DFT results

We ran DFT (PBEsol) on the (100) surface of BaSrCrO4 in P21/m (11.1 Å film) and found that its net magnetic moment is 0.29 μB per atom. When Cd substituting for Ge in orthorhombic MgGeN2 in Pna21 (1 in 8) is calculated with DFT-LDA, the net spin moment of the cell is 2 μB and the largest spin moment on one atom is 0.444 μB. When triclinic SnCsSe$_{3}$ in P$\bar{1}$, no. 2 is calculated with DFT (PBEsol), the formation energy is -0.68 eV per atom. When Zr$_{In}$ (11-fold site) in trigonal In$_{3}$Ni$_{2}$ in P$\bar{3}$m1, no. 164 (sublattice concentration 1/27) is calculated with DFT (r2SCAN), the density of states within about 0.4 eV of the Fermi level is 0.344 states/eV per atom. When Cs$_{Rb}$ in orthorhombic CoRb$_{2}$S$_{2}$ in Ibam, no. 72 (sublattice concentration 1/12) is calculated with DFT-LDA (remark: not the ground state), the net spin moment of the cell is 18 μB and the largest spin moment on one atom is 2.265 μB. When monoclinic CdSn$_{2}$SeTe$_{2}$ in C2, no. 5 is calculated with DFT (r2SCAN), the volume is 29.2 Å³ per atom. We ran DFT (r2SCAN) on the (100) tetragonal AlHg$_{2}$AgS$_{4}$ surface in I$\bar{4}$2m, no. 121 (film thickness 14.4 Å) and found that its electron affinity is 5.19 eV. When monoclinic Sn$_{2}$Cd$_{2}$As$_{3}$Sb in C2, no. 5 is calculated with DFT (r2SCAN), the lattice constant a is 13.68 Å, the lattice constant b is 6.246 Å and the lattice constant c is 6.280 Å. When monoclinic GaCu$_{3}$Ta$_{2}$ in P2/m, no. 10 is calculated with v2-sregTM, the density of states within about 0.4 eV of the Fermi level is 0.748 states/eV per atom. When a neutral Fe-on-Ni antisite (site 6 of 9) in Fe3Co3PdNi9 in Pm (32-atom cell) is calculated with DFT (r2SCAN), the mean outward shift of the defect site's first shell of neighbours is 0.014 Å and the largest shift of a host atom is 0.066 Å. We ran hybrid DFT (HSE06) on the (110) surface of WPd4Au in Pmmm (9.1 Å film) and found that its density of states within about 0.2 eV of the Fermi level is 0.373 states/eV per atom. When a 2D form of monoclinic Sn$_{2}$GeS$_{2}$Se$_{4}$ in C2/m, no. 12 (1 layer thick) is calculated with rVV10, the electron affinity is 5.72 eV. When Fe2Co3Pd in P3m1 is calculated with DFT (PBEsol), the lattice constant a is 2.543 Å and the lattice constant c is 12.33 Å. When the (100) tetragonal Pt$_{8}$Hf surface in I4/mmm, no. 139 (film thickness 8.4 Å) is calculated with DFT (PBEsol), the surface energy is 2.46 J/m². We ran HISS on the (10$\bar{1}$1) hexagonal Ni$_{6}$MgGe$_{6}$ surface in P6/mmm, no. 191 (film thickness 11.4 Å) and found that its work function is 3.98 eV. When the (010) facet of monoclinic dithallium tritelluride (Tl$_{2}$Te$_{3}$) in C2/c, no. 15 (film thickness 6.5 Å) is calculated with DFT (PBEsol), the ionization potential is 4.47 eV. We ran r2SCAN+rVV10 on V$_{Ni}$[0] (next to 4 Mn, 2 Ni and 6 Pd) in orthorhombic Ni$_{3}$Pd$_{2}$CoMn$_{2}$ in Pmm2, no. 25 (32-site supercell) and found that its density of states within about 0.4 eV of the Fermi level is 0.611 states/eV per atom, its spin polarisation near the Fermi level is -47.40 %, its net spin moment of the cell is 48.95 μB and its largest spin moment on one atom is 4.029 μB. We ran DFT (r2SCAN) on P$_{Se}$ in a sheet of Mg$_{2}$SeI$_{2}$ (sublattice concentration 1/9) and found that its lattice constant a is 4.020 Å, its height between the outermost atoms is 6.622 Å, its mean distance from the doped site to its 6 nearest neighbours is 2.673 Å and its change in area per atom is -0.992 %. We ran DFT (r2SCAN) on V9W4 in R-3m and found that its density of states within about 0.4 eV of the Fermi level is 0.779 states/eV per atom. We ran DFT (r2SCAN) on orthorhombic Co$_{3}$FeB$_{2}$ in Fmm2, no. 42 and found that its formation energy is -0.23 eV per atom. When a (001) film of RhNbO4 (about 13 Å thick (on the ordered crystal's own axes), with S for the outermost O) is calculated with DFT (r2SCAN), the electron affinity is 5.62 eV. We ran SOGGA11 on F$_{i}$[0] in trigonal FeRaTeO$_{6}$ in P312, no. 149 (27 atoms per supercell, pure elements as reference) (remark: doubtful: it includes the strain energy of another functional's geometry) and found that its formation energy is -0.66 eV. We ran DFT (PBEsol) on cubic Ca$_{2}$RbCsH$_{6}$ in Fm$\bar{3}$m, no. 225 and found that its static dielectric constant is 10.9. We ran DFT (r2SCAN) on the (001) monoclinic Au$_{6}$Pd$_{2}$Cr surface in C2/m, no. 12 (film thickness 12.1 Å) (remark: not the ground state) and found that its net magnetic moment is 0.45 μB per atom. We ran EAM (force field) on the (10$\bar{1}$0) trigonal CuCo$_{2}$Ti$_{3}$ surface in P$\bar{3}$m1, no. 164 (film thickness 10.9 Å) and found that its surface energy is 1.91 J/m². We ran DFT (r2SCAN) on Co substituting for Au in AuTlS2 in P4/mbm (1 in 8) and found that its substitution energy is -0.35 eV. When the (010) surface of TaNbO5 in P21/m (9.6 Å film) is calculated with vdW-DF-cx, the electron affinity is 4.18 eV. We ran EV93 on a sheet of MnBr2 in P63mc (1 layer) and found that its largest spin moment on one atom is 4.466 μB. When a (010)-oriented film of AlNiCa (~8 Å thick, indexed on the ordered crystal's axes, outermost Ni replaced by Pt) is calculated with HSEsol, the work function is 3.17 eV. We ran HISS on a 2D form of PtSnHfSe$_{6}$ and found that its calculated widest gap near the Fermi level is 1.994 eV and its calculated gap between filled and empty levels is 1.994 eV. We ran HSEsol on tetragonal W$_{8}$V in I4/mmm, no. 139 and found that its density of states within about 0.2 eV of the Fermi level is 0.306 states/eV per atom. We ran TPSS on Hf3Zr4CN6 in P1 and found that its density of states within about 0.4 eV of the Fermi level is 0.294 states/eV per atom.